Simulation summary

At the r2SCAN shifted to the HSE06 gap level, GaAuO$_{2}$ in R$\bar{3}$m shows a theoretical onset–gap separation (E$_{onset}$ − E$_{gap}$) of 2.19 eV, a direct absorption edge (α = 10 μm⁻¹) of 3.27 eV, an absorption coefficient at 589 nm from direct transitions of 0.00 per μm and a maximum theoretical PV efficiency for a 0.5-micrometer-thick absorber (direct absorption only) of 0.6 %.
According to r2SCAN+rVV10 shifted to the HSE06 gap, NiH$_{6}$I$_{2}$ in C2/m has a theoretical onset–gap separation (E$_{onset}$ − E$_{gap}$) of 0.64 eV, a direct absorption edge (α = 10 μm⁻¹) of 3.91 eV, an absorption coefficient at 589 nm from direct transitions of 0.00 per μm and a maximum theoretical PV efficiency for a 0.5-micrometer-thick absorber (direct absorption only) of 3.2 %.
At the r2SCAN+rVV10 shifted to the HSE06 gap level, monoclinic B1 Cs1 K2 P2 in C2/c, #15 shows a theoretical onset–gap separation (E$_{onset}$ − E$_{gap}$) of 0.44 eV, a direct absorption edge (α = 10 μm⁻¹) of 2.90 eV, an absorption coefficient at 589 nm from direct transitions of 0.00 per μm and a maximum theoretical PV efficiency for a 0.5-micrometer-thick absorber (direct absorption only) of 5.5 %.
At the r2SCAN+U shifted to the HSE06 gap level, Ac2MgMoO6 in P-1 shows a theoretical onset–gap separation (E$_{onset}$ − E$_{gap}$) of 1.88 eV, a direct absorption edge (α = 10 μm⁻¹) of 3.75 eV, an absorption coefficient at 589 nm from direct transitions of 0.72 per μm and a maximum theoretical PV efficiency for a 0.5-micrometer-thick absorber (direct absorption only) of 7.3 %.
At the r2SCAN+rVV10 shifted to the HSE06 gap level, HoTlSe$_{2}$ in R$\bar{3}$m (remark: 4f levels left out) shows a theoretical onset–gap separation (E$_{onset}$ − E$_{gap}$) of 1.16 eV, a direct absorption edge (α = 10 μm⁻¹) of 3.33 eV, an absorption coefficient at 589 nm from direct transitions of 0.00 per μm and a maximum theoretical PV efficiency for a 0.5-micrometer-thick absorber (direct absorption only) of 4.0 %.
According to r2SCAN shifted to the HSE06 gap, Bi$_{2}$Pd$_{4}$Zr$_{3}$Sb$_{2}$ in I$\bar{4}$2m has a theoretical onset–gap separation (E$_{onset}$ − E$_{gap}$) of 0.48 eV, a direct absorption edge (α = 10 μm⁻¹) of 1.56 eV, an absorption coefficient at 589 nm from direct transitions of 50 per μm and a maximum theoretical PV efficiency for a 0.5-micrometer-thick absorber (direct absorption only) of 18.1 %.
According to r2SCAN+rVV10 shifted to the HSE06 gap, CsCdNpS3 in Cmcm has a theoretical onset–gap separation (E$_{onset}$ − E$_{gap}$) of 0.28 eV, a direct absorption edge (α = 10 μm⁻¹) of 3.02 eV, an absorption coefficient at 589 nm from direct transitions of 0.00 per μm and a maximum theoretical PV efficiency for a 0.5-micrometer-thick absorber (direct absorption only) of 8.8 %.
According to r2SCAN+U+rVV10 shifted to the HSE06 gap, TlGeVBr6 in P312 has a theoretical onset–gap separation (E$_{onset}$ − E$_{gap}$) of 0.05 eV, a direct absorption edge (α = 10 μm⁻¹) of 1.62 eV, an absorption coefficient at 589 nm from direct transitions of 2.5 per μm and a maximum theoretical PV efficiency for a 0.5-micrometer-thick absorber (direct absorption only) of 28.1 %.
According to r2SCAN shifted to the HSE06 gap, Tl$_{4}$Rb$_{2}$O$_{7}$ in P$\bar{3}$1m has a theoretical onset–gap separation (E$_{onset}$ − E$_{gap}$) of 0.25 eV, a direct absorption edge (α = 10 μm⁻¹) of 2.31 eV, an absorption coefficient at 589 nm from direct transitions of 8.8 per μm and a maximum theoretical PV efficiency for a 0.5-micrometer-thick absorber (direct absorption only) of 26.2 %.
At the r2SCAN+rVV10 shifted to the HSE06 gap level, Sr$_{3}$GeTe$_{4}$ in Pmn2$_{1}$ shows a theoretical onset–gap separation (E$_{onset}$ − E$_{gap}$) of 0.13 eV, a direct absorption edge (α = 10 μm⁻¹) of 2.79 eV, an absorption coefficient at 589 nm from direct transitions of 0.00 per μm and a maximum theoretical PV efficiency for a 0.5-micrometer-thick absorber (direct absorption only) of 14.6 %.
According to r2SCAN+U shifted to the HSE06 gap, Ba$_{4}$Mn$_{3}$CmO$_{12}$ in C2/m has a theoretical onset–gap separation (E$_{onset}$ − E$_{gap}$) of 0.71 eV, a direct absorption edge (α = 10 μm⁻¹) of 2.43 eV, an absorption coefficient at 589 nm from direct transitions of 0.083 per μm and a maximum theoretical PV efficiency for a 0.5-micrometer-thick absorber (direct absorption only) of 16.0 %.
At the r2SCAN+U shifted to the HSE06 gap level, Fe$_{3}$(SO$_{4}$)$_{4}$·2H$_{2}$O in P2$_{1}$/c shows a theoretical onset–gap separation (E$_{onset}$ − E$_{gap}$) of 0.00 eV, a direct absorption edge (α = 10 μm⁻¹) of 3.22 eV, an absorption coefficient at 589 nm from direct transitions of 1.2 per μm and a maximum theoretical PV efficiency for a 0.5-micrometer-thick absorber (direct absorption only) of 8.1 %.